Cs3Ho3NpS8 in R-3m / r2SCAN+rVV10 (remark: 4f levels left out) / calculated min. direct gap: 1.55 eV